DFT results

Task: estimate the r²SCAN+rVV10 result for the etch step (*O)4Si + HF(g) + HF(g) → (*O)3SiF + *OH + HF(g) (HF breaking the Si-O back bond, with a second HF as the proton's relay) on bare α-quartz SiO2(0001), closed by siloxane bridges (1.44 nm² surface cell) (remark: this method missed its lab check on barriers; a higher saddle may lie on the way; a lower path may exist).
Answer: activation barrier (from the adsorbed state) 2.93 eV, transition-state energy (relative to the separated reactants) 2.22 eV and reverse barrier (from the adsorbed products) 3.16 eV

Q: What does RPBE//r²SCAN+rVV10 give for the reaction AlCl3(g) → AlCl2* + Cl* (dissociative adsorption; AlCl2 goes to the Si atom and Cl to the C atom) at an atom of a step's edge and a top atom bonded to it (bare Si and bare C) on otherwise H-passivated 4H-SiC(000-1) surface with bilayer-high steps (2.62 nm² surface cell) (remark: r2SCAN+rVV10 missed its lab check on barriers)?
A: The activation barrier (from the adsorbed state) is 2.68 eV, the transition-state energy (relative to the separated reactants) is 0.52 eV and the reverse barrier is 0.60 eV.